Computed values

formula & system & theory & remark & initial-state contribution to the Ru 3d5/2 core-level shift relative to Ru bonded to 4 O in gas-phase RuO4 [eV] \\
\hline
bare (0001)-oriented slab of hexagonal La2O3 & Ru atom (bonded to 4 O, and to O of the surface) of intact adsorbed RuO4, θ = 0.83 nm⁻² & r2SCAN ΔSCF on r2SCAN+rVV10 geometries & not checked against measurements; less sure for a transition metal in a compound & -0.83 \\